Formula, Functional, Result
a (10-11) grain boundary in Ru with S in hole 1 and S for its tight atom, r2SCAN, E_seg per defect -1.26 eV; specific grain-boundary energy -2.48 J/m²; grain boundary excess volume 2.17 Å; area-specific resistance 1.330 fΩ m²
"C-doped Ru (10-11) grain boundary (dopant at interstitial position 2, cell enlarged 2-fold)", PET-MAD (a learned potential), E_seg per defect 0.273 eV; specific grain-boundary energy 0.564 J/m²; grain boundary excess volume 0.239 Å
C-doped Mo Σ9(114) grain boundary (interstitial sites 1 and 2 + small-volume substitutional site), PET-MAD (a learned potential), E_seg per defect -1.47 eV; specific grain-boundary energy -1.50 J/m²; grain boundary excess volume 1.16 Å
"a (10-11) grain boundary in Ru with O in hole 1, in a 2-fold cell", r2SCAN, E_seg per defect -0.848 eV; specific grain-boundary energy 0.0559 J/m²; grain boundary excess volume 0.315 Å; area-specific resistance 0.577 fΩ m²
Cu Σ5(210) GB with interstitial C (site 1) and substitutional C (large-volume site) in a 2× supercell, PET-MAD (a learned potential), E_seg per defect -0.77 eV; specific grain-boundary energy 0.107 J/m²; grain boundary excess volume 0.775 Å
a Σ3(112) grain boundary in Mo with S for its roomy atom, "PET-MAD (a learned potential, grain ang: 16, relaxed ang: 11)", E_seg per defect -1.03 eV; specific grain-boundary energy -0.754 J/m²; grain boundary excess volume 0.907 Å
a Σ17(530) grain boundary in Cu with C in hole 3 and S for its tight atom, PET-MAD (a learned potential), E_seg per defect -0.698 eV; specific grain-boundary energy 0.306 J/m²; grain boundary excess volume 0.734 Å
a Σ5(310) grain boundary in W with B in hole 1, "r²SCAN (relaxing)", E_seg per defect -4.56 eV; specific grain-boundary energy -2.19 J/m²; grain boundary excess volume 0.448 Å; area-specific resistance 2.323 fΩ m²
"Σ3 twist (110) grain boundary in Cu, second form, with its roomy atom taken out, in a 2-fold cell", "PET-MAD (a learned potential, grain ang: 16, relaxed ang: 12)", E_seg per defect -0.211 eV; specific grain-boundary energy 1.05 J/m²; grain boundary excess volume 0.279 Å
a Σ7(123) grain boundary in Mo with S in hole 1 and C in hole 3, PET-MAD (a learned potential), E_seg per defect -2.05 eV; grain boundary excess volume 0.832 Å
O-doped Cu Σ9(221) grain boundary (interstitial sites 1 and 2 + small-volume substitutional site), r2SCAN, E_seg per defect -0.838 eV; specific grain-boundary energy -1.24 J/m²; grain boundary excess volume 1.56 Å
(20-21) grain boundary in Ru with interstitial P at site 1, PET-MAD (a learned potential), E_seg per defect -0.0656 eV; specific grain-boundary energy 0.78 J/m²; grain boundary excess volume 0.531 Å